bromellite (BeO), chromium interstitial by r²SCAN (remark: a lower state may be missing) -> Cr site-projected magnetic moment inside the PAW augmentation sphere, defect charge -3 2.64 μB, Cr site-projected magnetic moment inside the PAW augmentation sphere, defect charge -4 1.58 μB